Computed values

formula; symmetry; case; functional; remark; Hall carrier density at 295 K from the absolute value of the average Hall coefficient [×10²² cm⁻³]; μH/λ at 295 K (mean free path λ in nm) [cm2/V·s]
copper disulfide; Pa-3, No. 205; r2SCAN structure; PBEsol + Boltzmann transport with a constant mean free path; the same calculation in r2SCAN missed its lab check; 3.20; 1.51
SrPt2As2; P21/c; r2SCAN structure, axes b < c < a; r2SCAN with spin–orbit coupling + Boltzmann transport with a constant mean free path; "the same calculation in r2SCAN missed its lab check; so anisotropic that a polycrystal's value can lie far from the mean"; 7.64; 0.324
Zr5CdPb3; P6_3/mcm, No. 193; r2SCAN structure; r2SCAN + Boltzmann transport with a constant mean free path; "this method missed its lab check; so anisotropic that a polycrystal's value can lie far from the mean"; 3.15; 0.855
MoSi2-type Hf2Cu; -; r2SCAN structure; r2SCAN + Boltzmann transport with a constant mean free path; "this method missed its lab check; the bands' parts of the mean Hall coefficient nearly cancel, so unequal scattering could change even its sign"; 72.8; 0.0469
NbNiB2; Pnma; r2SCAN structure, axes b < a < c; r2SCAN + Boltzmann transport with a constant mean free path; "this method missed its lab check; the bands' parts of the mean Hall coefficient nearly cancel, so unequal scattering could change even its sign; so anisotropic that a polycrystal's value can lie far from the mean"; 3.36; 0.835
SrAu3Ge; P4/nmm, No. 129; r2SCAN structure; HSE06 + Boltzmann transport with a constant mean free path; the same calculation in r2SCAN missed its lab check; 1.91; 2.32
CaHg3; P6_3/mmc, No. 194; r2SCAN structure; HSE06 + Boltzmann transport with a constant mean free path; the same calculation in r2SCAN missed its lab check; 4.19; 1.17
C15 YIr2; Fd-3m, No. 227; r2SCAN structure; r2SCAN with spin–orbit coupling + Boltzmann transport with a constant mean free path; "the same calculation in r2SCAN missed its lab check; the mean Hall coefficient's sign depends on the scattering that is assumed"; 32.5; 0.0653
Pb2Bi2Te5; P-3m1; r2SCAN structure; PBEsol + Boltzmann transport with a constant mean free path; "the same calculation in r2SCAN missed its lab check; without dispersion, so weakly bound layers or chains may lie too far apart; its Fermi surface is small, so slight doping could change this greatly; it has a gap, or nearly one, in some functional, so may be no metal; so anisotropic that a polycrystal's value can lie far from the mean"; 0.115; 1.85
B2 ScRh; -; r2SCAN structure; r2SCAN with spin–orbit coupling + Boltzmann transport with a constant mean free path; the same calculation in r2SCAN missed its lab check; 3.87; 0.898
MAX-phase Zr2InN; -; r2SCAN structure; r2SCAN + Boltzmann transport with a constant mean free path; this method missed its lab check; 1.86; 1.87
hafnium diantimonide; P4/nmm, No. 129; r2SCAN structure; r2SCAN with spin–orbit coupling + Boltzmann transport with a constant mean free path; "the same calculation in r2SCAN missed its lab check; may not be converged; so anisotropic that a polycrystal's value can lie far from the mean"; 4.20; 0.708
ScPt2In; Fm-3m; r2SCAN structure; r2SCAN with spin–orbit coupling + Boltzmann transport with a constant mean free path; "the same calculation in r2SCAN missed its lab check; the lattice has imaginary phonons at 295 K in one or more functionals"; 29.2; 0.211
Re2P; Pnma, No. 62; r2SCAN structure, axes b < a < c; PBEsol + Boltzmann transport with a constant mean free path; the same calculation in r2SCAN missed its lab check; 7.90; 0.612
pentamagnesium digallide; Ibam, No. 72; r2SCAN structure, axes c < a < b; PBEsol + Boltzmann transport with a constant mean free path; "the same calculation in r2SCAN missed its lab check; the mean Hall coefficient's sign depends on the scattering that is assumed"; 42.3; 0.102
SrPtIn; Pnma, No. 62; r2SCAN structure, axes b < a < c; r2SCAN with spin–orbit coupling + Boltzmann transport with a constant mean free path; "the same calculation in r2SCAN missed its lab check; so anisotropic that a polycrystal's value can lie far from the mean"; 6.03; 0.502